{"compound": "ordered Ba0.5Ca0.5Eu2", "space_group": "P4/mmm, #123", "method": "PBEsol", "single-crystal elastic constant C13 [GPa]": 13.12, "single-crystal elastic constant C33 [GPa]": 20.07, "single-crystal elastic constant C44 [GPa]": 15.69, "maximum local spin moment [Bohr magnetons]": 7.308, "Hill-averaged Poisson ratio": 0.246, "longitudinal sound speed in the polycrystalline material [km s⁻¹]": 2.242}
{"compound": "LaLiTe2", "space_group": "R-3m, #166", "method": "PBEsol", "single-crystal elastic constant C13 [GPa]": 22.47, "single-crystal elastic constant C33 [GPa]": 47.49, "single-crystal elastic constant C44 [GPa]": 15.44, "Hill-averaged Poisson ratio": 0.284, "longitudinal sound speed in the polycrystalline material [km s⁻¹]": 3.206, "isotropic aggregate V_S [km s⁻¹]": 1.761}
{"compound": "CaIn2PbBr6", "space_group": "R3", "method": "PBEsol", "single-crystal elastic constant C13 [GPa]": 17.15, "single-crystal elastic constant C33 [GPa]": 19.48, "single-crystal elastic constant C44 [GPa]": 7.38, "Hill-averaged Poisson ratio": 0.390, "longitudinal sound speed in the polycrystalline material [km s⁻¹]": 2.448, "isotropic aggregate V_S [km s⁻¹]": 1.041}
{"compound": "Au2CoSc3", "space_group": "P4/mmm, #123", "method": "PBEsol", "single-crystal elastic constant C13 [GPa]": 102.0, "single-crystal elastic constant C33 [GPa]": 160.2, "single-crystal elastic constant C44 [GPa]": 49.41, "maximum local spin moment [Bohr magnetons]": 0.715, "Hill-averaged Poisson ratio": 0.341, "longitudinal sound speed in the polycrystalline material [km s⁻¹]": 4.336}
{"compound": "GeLi2MgTe4", "space_group": "I-4, #82", "method": "r2SCAN", "single-crystal elastic constant C13 [GPa]": 23.51, "single-crystal elastic constant C33 [GPa]": 35.99, "single-crystal elastic constant C44 [GPa]": 16.32, "Hill-averaged Poisson ratio": 0.319, "longitudinal sound speed in the polycrystalline material [km s⁻¹]": 3.175, "isotropic aggregate V_S [km s⁻¹]": 1.638}
{"compound": "CdTe3Zn2", "space_group": "P31m, #157", "method": "PBEsol", "single-crystal elastic constant C13 [GPa]": 27.90, "single-crystal elastic constant C33 [GPa]": 89.33, "single-crystal elastic constant C44 [GPa]": 16.18, "Hill-averaged Poisson ratio": 0.317, "longitudinal sound speed in the polycrystalline material [km s⁻¹]": 3.531, "isotropic aggregate V_S [km s⁻¹]": 1.830}
{"compound": "CaHfPt2", "space_group": "P4/mmm, #123", "method": "PBEsol", "single-crystal elastic constant C13 [GPa]": 74.37, "single-crystal elastic constant C33 [GPa]": 157.4, "single-crystal elastic constant C44 [GPa]": 39.17, "polarization-averaged intraband plasma energy [eV]": 5.388, "in-plane Drude plasma frequency [eV]": 5.661, "ħω_p,c [eV]": 4.797}
{"compound": "ordered Mg0.2Hg0.4Zn0.4S", "space_group": "I-4m2, #119", "method": "PBEsol", "single-crystal elastic constant C13 [GPa]": 58.41, "single-crystal elastic constant C33 [GPa]": 85.67, "single-crystal elastic constant C44 [GPa]": 30.49, "Hill-averaged Poisson ratio": 0.353, "longitudinal sound speed in the polycrystalline material [km s⁻¹]": 4.215, "isotropic aggregate V_S [km s⁻¹]": 2.011}
{"compound": "Fe3VZr2", "space_group": "R-3m, #166", "method": "PBEsol", "single-crystal elastic constant C13 [GPa]": 130.3, "single-crystal elastic constant C33 [GPa]": 224.4, "single-crystal elastic constant C44 [GPa]": 40.47, "maximum local spin moment [Bohr magnetons]": 0.928, "Hill-averaged Poisson ratio": 0.351, "longitudinal sound speed in the polycrystalline material [km s⁻¹]": 5.683}
{"compound": "AuBe2GaSe4", "space_group": "I-42m, #121", "method": "PBEsol+D3(BJ)", "single-crystal elastic constant C13 [GPa]": 66.27, "single-crystal elastic constant C33 [GPa]": 112.8, "single-crystal elastic constant C44 [GPa]": 37.89, "Hill-averaged Poisson ratio": 0.329, "longitudinal sound speed in the polycrystalline material [km s⁻¹]": 4.368, "isotropic aggregate V_S [km s⁻¹]": 2.206}
{"compound": "BiNaTe2", "space_group": "R3m, #160", "method": "PBEsol", "single-crystal elastic constant C13 [GPa]": 17.62, "single-crystal elastic constant C33 [GPa]": 52.13, "single-crystal elastic constant C44 [GPa]": 8.67, "Hill-averaged Poisson ratio": 0.313, "longitudinal sound speed in the polycrystalline material [km s⁻¹]": 2.756, "isotropic aggregate V_S [km s⁻¹]": 1.438}
{"compound": "ordered Mg0.25Hg0.5Zn0.25Te", "space_group": "P-4m2, #115", "method": "PBEsol", "single-crystal elastic constant C13 [GPa]": 35.89, "single-crystal elastic constant C33 [GPa]": 54.06, "single-crystal elastic constant C44 [GPa]": 19.87, "Hill-averaged Poisson ratio": 0.342, "longitudinal sound speed in the polycrystalline material [km s⁻¹]": 3.118, "isotropic aggregate V_S [km s⁻¹]": 1.529}